Calculated properties

| formula | space group | method | remark | CBM effective mass [m_0] |
|---|---|---|---|---|
| tetragonal SrPbSe2 | P4/mmm | TASK | - | 0.19 |
| rhombohedral Zn3InAlSeS5 | R3 | r2SCAN meta-GGA | - | 0.25 |
| rhombohedral Cd3MgS3Se | R3m | DFT (PBEsol) | - | 0.14 |
| monoclinic magnesium titanate | C2/m | SCAN+rVV10 | doubtful | 1.56 |
| cubic K2TaBiO6 | Fm-3m | DFT-LDA | - | 0.25 |
| monoclinic CsCdHgGaSe4 | C2 | SCAN+rVV10 | - | 0.22 |
| rhombohedral Lu2BiPO6 | R3m | r2SCAN meta-GGA | - | 0.93 |
| rhombohedral CdZn4Te5 | R3m | r²SCAN+SOC | - | 0.10 |